bare (010) surface of NiSi (space group Pnma, b < a and b < c), Si atom (bonded to 2 H, and to 2 Ni and Si of the surface) of intact adsorbed SiH2, adsorbed at a surface density of 0.89 × 10¹⁴ per cm² by r²SCAN+rVV10 (remark: the thin slab distorts; the surface is metastable, as it has a lower form; at best metastable, as a reacted form is lower; a bond of the surface opens) -> smallest bonded Si–H distance 1.49 Å, max. Si-H bond distance 1.66 Å, distance from adsorbate Si to the bonded surface Ni atom 2.27 Å, Si–Si bond length to the surface 2.39 Å, height above the topmost non-hydrogen atom of the adsorbate-free surface 1.3 Å
clean RuO2(110), ordered monolayer of the amine C4H11N (R-NH2 → RNH2*, R = butyl), surface density 5.1 molecules per nm², 2 in each cell by rev-vdW-DF2 (remark: this kind of calculation missed its lab check; r2SCAN+rVV10's magnetism here may be an artefact; without spin, though the layer may be magnetic) -> d_SAM (top uncoated-surface atom to top adsorbate atom, excl. H) 5.6 Å
a-Ga-Zn-O (cation ratio Ga:Zn = 1:1), Ga atom (neighbours O at 1.86, 1.87, 1.88, 2.09 and 2.15 Å; nearest metal Zn at 2.90 Å; 2.61 Å from the defect) at interstitial H (charge +1; as a hydroxyl; nearest metals Ga at 2.4 Å, Zn at 2.6 Å, Zn at 2.6 Å, Ga at 2.6 Å and Zn at 2.7 Å) by r²SCAN (remark: such values missed their lab check; a learned potential made the glass) -> ⁷¹Ga quadrupolar coupling constant C_Q 19.9 MHz, quadrupolar asymmetry parameter ηQ 0.14
interstitial oxygen near the interface between amorphous Al2O3 and the underlying amorphous InGa3Zn2O8, 6.9 Å inside a-InGa3Zn2O8 from interface 2, coordinated by 2 O (q = +2) or by 1 Ga and 2 In (q = -2), EF = EV of a-InGa3Zn2O8, O2 molecule reference by r²SCAN (remark: one site in one model; includes a wider rearrangement of the stack; the defect moves or rebonds away from this site; its depth differs with its charge; not checked against measurements) -> formation energy (q = -2) 2.43 eV
V_O in a-In-Sn-O (In:Sn = 5:1), mean value over the sites by HSE06 (remark: a learned potential made the glass; not checked against measurements) -> Ea,min (single vacancy hop, q = +2) 0.70 eV
CH3CH2CH2* dissociating to CH3CH2CH* + H* on Al/Cu-terminated θ-CuAl2(101) by optB88-vdW//rev-vdW-DF2 (remark: the same calculation in rev-vdW-DF2 missed its lab check) -> activation barrier relative to the adsorbed reactant 1.35 eV
monoclinic HfO2 (P21/c), Lu-vacancy pair (Lu_Hf–V_O), charge 0, spin 1/2, on the O site with 3 Hf at a mean 2.08 Å, about C1 symmetry, nucleus: O with 3 Hf at 2.05 to 2.11 Å, 2.11 Å from the atom with the most spin by PBEsol on HSE06 geometries -> isotropic part of the ¹⁷O hyperfine tensor -4.33 MHz, A_dip(¹⁷O) (A∥ = A_iso + 2A_dip) -2.82 MHz, net spin within the atom's Voronoi cell 0.048 electrons
gas-phase dissociative ionization e⁻ + VPhCl3 → VCl3 + Ph⁺ + 2 e⁻ by ωB97M-V//ωB97X-D3(BJ) (remark: not checked against measurements) -> 0 K thermochemical threshold energy 10.14 eV
tetragonal SrTiO3, Rh replacing Ti (Rh_Ti), charge 0, spin 1/2, about C1 symmetry, nucleus: Sr with 12 O at 2.64 to 2.88 Å, 3.36 Å from the atom with the most spin by r²SCAN on HSE06 geometries (remark: some of the distortion may be the host's own; the isotropic part lacks core polarization) -> ⁸⁷Sr Fermi contact constant a -0.72 MHz, axial hyperfine constant b(⁸⁷Sr) (with A∥ = a + 2b) -0.21 MHz
bare β-Si3N4(0001), C atom (in C8H12Pt; bonded to 3 H and Pt; C-Pt 2.05 Å) of reacted Pt(MeCp)Me3 (split into C9H15Pt (on N and Si) and H (on N)), coverage 0.67 per nm² by r²SCAN on r²SCAN+rVV10 geometries (remark: the surface is metastable, as it has a lower form; other products may be lower) -> ground-state q_Bader(C) -0.11 e, Bader charge on core-ionised C, counting the hole's positive charge -1.05 e, core-hole-induced increase in the adsorbate's Bader electron count (overestimates CT) 0.31
an O vacancy with added N near the interface of amorphous Al2O3 on bixbyite In2O3(001), 2.4 Å into the bixbyite In2O3 from interface 1 by HISS (remark: one site in one model; the defect moves or rebonds away from this site; includes a wider rearrangement of the stack; an unsure charge correction; not checked against measurements) -> N removal energy referenced to the free atom at EF = (Ec + Ev)/2 of bixbyite In2O3 (positive if bound) 3.19 eV
trigonal N1 Ta2 (P-31m), phosphorus trapped by the nitrogen vacancy, energetically preferred N site, P adjacent to 6 Ta, includes forming the vacancy, P2 gas as the phosphorus source, removed atom going to pure nitrogen by r²SCAN+rVV10 on rescaled r²SCAN geometries (remark: not checked against measurements) -> heat of solution without zero-point correction 2.35 eV, energy of dissolution (r2SCAN ZPVE included) 2.42 eV